Simulation summary

Within r2SCAN+rVV10, a short-circuited metal/insulator/metal stack of monoclinic P21/c Hf<sub>0.5</sub>Zr<sub>0.5</sub>O<sub>2</sub>(001) with Ta-terminated TaN(111) contacts on both sides (8 cation planes thick, ordered alloy, clamped to the polar phase's lattice, twofold axis a along the polar phase's long axis, rock-salt TaN strained to fit the film, abrupt single-domain model, planes counted from an interface, mean of both sides) (remark: not checked against measurements) is found to have a DOS at the Fermi level in cation layer 1 of 0.11 per eV per cation, a DOS at the Fermi level in cation layer 2 of 0.0064 per eV per cation, a DOS at the Fermi level in cation layer 3 of 0.00066 per eV per cation and a DOS at the Fermi level in cation layer 4 of 6.3e-05 per eV per cation.